Crystal	Case	Theory	Remark	Result
the gas-phase ligand exchange TiBr4 + SiH3N(CH3)2 → Ti(N(CH3)2)Br3 + SiH3Br	-	transition-state theory with Eckart tunneling on ωB97M-V//ωB97X-D3(BJ)	not checked against measurements	log10(k∞/cm³ molecule⁻¹ s⁻¹) at 100 °C -22.0; log10(k∞/cm³ molecule⁻¹ s⁻¹) at 200 °C -20.6; log10(k∞/cm³ molecule⁻¹ s⁻¹) at 300 °C -19.7; log10(k∞/cm³ molecule⁻¹ s⁻¹) at 400 °C -19.0
bimolecular gas-phase exchange HfCl4 + Al(C2H5)3 → Hf(C2H5)Cl3 + Al(C2H5)2Cl	-	transition-state theory with Eckart tunneling on PBE0-D3(BJ)//ωB97X-D3(BJ)	not checked against measurements; a lower saddle may exist; overstated, as the saddle lies below the reactants	log10(k∞/cm³ molecule⁻¹ s⁻¹) at 100 °C -13.5; log10(k∞/cm³ molecule⁻¹ s⁻¹) at 200 °C -13.9; log10(k∞/cm³ molecule⁻¹ s⁻¹) at 300 °C -14.1; log10(k∞/cm³ molecule⁻¹ s⁻¹) at 400 °C -14.2
the gas-phase oxidative addition PtCl2(CO) + CH3OH → PtH(CH3O)Cl2(CO)	-	transition-state theory with Eckart tunneling on PW6B95-D3(BJ)//ωB97X-D3(BJ)	the same calculation in ωB97M-V missed its lab check on rates; may be far slower at low pressure; the pair may be trapped as a complex	log10(k∞/cm³ molecule⁻¹ s⁻¹) at 100 °C -25.4; log10(k∞/cm³ molecule⁻¹ s⁻¹) at 200 °C -23.1; log10(k∞/cm³ molecule⁻¹ s⁻¹) at 300 °C -21.5; log10(k∞/cm³ molecule⁻¹ s⁻¹) at 400 °C -20.4
gas-phase oxidative addition RhCp + Si2H6 → Rh(SiH3)2Cp	-	transition-state theory with Eckart tunneling on r2SCAN-D4//ωB97X-D3(BJ)	the same calculation in ωB97M-V missed its lab check on rates; in ωB97M-V at 300 °C it's limited by collisions, so only an upper bound; needs a change of spin, so may be far slower; overstated, as the saddle lies below the reactants; may be far slower at low pressure; a path in another spin may be far faster	base-10 logarithm of the bimolecular rate constant in cm³ molecule⁻¹ s⁻¹ for the triplet path at 100 °C in the high-pressure limit -9.5; base-10 logarithm of the bimolecular rate constant in cm³ molecule⁻¹ s⁻¹ for the triplet path at 200 °C in the high-pressure limit -9.4; base-10 logarithm of the bimolecular rate constant in cm³ molecule⁻¹ s⁻¹ for the triplet path at 300 °C in the high-pressure limit -9.4; base-10 logarithm of the bimolecular rate constant in cm³ molecule⁻¹ s⁻¹ for the triplet path at 400 °C in the high-pressure limit -9.4
gas-phase Cl/N(CH3)2 exchange between TaCl5 and Al(N(CH3)2)3 yielding Ta(N(CH3)2)Cl4 and Al(N(CH3)2)2Cl	-	transition-state theory with Eckart tunneling on ωB97M-V//ωB97X-D3(BJ)	not checked against measurements; in ωB97M-V at 300 °C it's limited by collisions, so only an upper bound; a lower saddle may exist; overstated, as the saddle lies below the reactants; the pair may be trapped as a complex	log10(k∞/cm³ molecule⁻¹ s⁻¹) at 100 °C -9.7; log10(k∞/cm³ molecule⁻¹ s⁻¹) at 200 °C -9.6; log10(k∞/cm³ molecule⁻¹ s⁻¹) at 300 °C -9.8; log10(k∞/cm³ molecule⁻¹ s⁻¹) at 400 °C -10.4
gas-phase abstraction Rh(cod)Cp + OH → Rh(cyclo[CH2CH2CHCHCH2CHCHCH])Cp + H2O	cod: 1,5-cyclooctadiene	transition-state theory with Eckart tunneling on ωB97M-V//ωB97X-D3(BJ)	not checked against measurements	log10(k∞/cm³ molecule⁻¹ s⁻¹) at 100 °C -13.7; log10(k∞/cm³ molecule⁻¹ s⁻¹) at 200 °C -13.6; log10(k∞/cm³ molecule⁻¹ s⁻¹) at 300 °C -13.4; log10(k∞/cm³ molecule⁻¹ s⁻¹) at 400 °C -13.3
gas-phase silyl group transfer between Zn(C2H5)2 and SiHCl3 producing Zn(SiCl3)(C2H5) and C2H6	-	transition-state theory with Eckart tunneling on ωB97M-V//ωB97X-D3(BJ)	not checked against measurements	log10(k∞/cm³ molecule⁻¹ s⁻¹) at 100 °C -34.3; log10(k∞/cm³ molecule⁻¹ s⁻¹) at 200 °C -30.4; log10(k∞/cm³ molecule⁻¹ s⁻¹) at 300 °C -27.7; log10(k∞/cm³ molecule⁻¹ s⁻¹) at 400 °C -25.8
gas-phase ligand exchange BCl3 + Al(N(CH3)2)3 → BCl2N(CH3)2 + Al(N(CH3)2)2Cl	-	transition-state theory with Eckart tunneling on r2SCAN-D4//ωB97X-D3(BJ)	not checked against measurements; in ωB97M-V at 300 °C it's limited by collisions, so only an upper bound; overstated, as the saddle lies below the reactants; the pair may be trapped as a complex	log10(k∞/cm³ molecule⁻¹ s⁻¹) at 100 °C -9.6; log10(k∞/cm³ molecule⁻¹ s⁻¹) at 200 °C -9.5; log10(k∞/cm³ molecule⁻¹ s⁻¹) at 300 °C -9.5; log10(k∞/cm³ molecule⁻¹ s⁻¹) at 400 °C -9.4
the gas-phase insertion MoO2Br2 + SiF2 → MoO2(SiBrF2)Br	-	transition-state theory with Eckart tunneling on PW6B95-D3(BJ)//ωB97X-D3(BJ)	the same calculation in ωB97M-V missed its lab check on rates; a lower saddle may exist; part of the path wasn't followed, so the barrier may be higher; may be far slower at low pressure	log10(k∞/cm³ molecule⁻¹ s⁻¹) at 100 °C -14.6; log10(k∞/cm³ molecule⁻¹ s⁻¹) at 200 °C -14.5; log10(k∞/cm³ molecule⁻¹ s⁻¹) at 300 °C -14.5; log10(k∞/cm³ molecule⁻¹ s⁻¹) at 400 °C -14.5
gas-phase reaction H2O + cyclo[NHSiH2NHSiH2] → NH2SiH2NHSiH2OH	second reactant: a molecular model of a silazane ring of two Si; surface modeled: silicon nitride	transition-state theory with Eckart tunneling on r2SCAN-D4//ωB97X-D3(BJ)	not checked against measurements; a structure keeps a stray imaginary mode	log10(k∞/cm³ molecule⁻¹ s⁻¹) at 100 °C -19.8; log10(k∞/cm³ molecule⁻¹ s⁻¹) at 200 °C -18.5; log10(k∞/cm³ molecule⁻¹ s⁻¹) at 300 °C -17.6; log10(k∞/cm³ molecule⁻¹ s⁻¹) at 400 °C -16.9
bimolecular gas-phase exchange TaBr5 + Si2H6 → TaHBr4 + SiH3SiH2Br	-	transition-state theory with Eckart tunneling on PW6B95-D3(BJ)//ωB97X-D3(BJ)	not checked against measurements	log10(k∞/cm³ molecule⁻¹ s⁻¹) at 100 °C -23.2; log10(k∞/cm³ molecule⁻¹ s⁻¹) at 200 °C -21.4; log10(k∞/cm³ molecule⁻¹ s⁻¹) at 300 °C -20.2; log10(k∞/cm³ molecule⁻¹ s⁻¹) at 400 °C -19.3
bimolecular gas-phase exchange BBr3 + SiH3N(CH3)2 → BBr2N(CH3)2 + SiH3Br	-	transition-state theory with Eckart tunneling on r2SCAN-D4//ωB97X-D3(BJ)	not checked against measurements; overstated, as the saddle lies below the reactants	log10(k∞/cm³ molecule⁻¹ s⁻¹) at 100 °C -12.5; log10(k∞/cm³ molecule⁻¹ s⁻¹) at 200 °C -13.2; log10(k∞/cm³ molecule⁻¹ s⁻¹) at 300 °C -13.7; log10(k∞/cm³ molecule⁻¹ s⁻¹) at 400 °C -14.0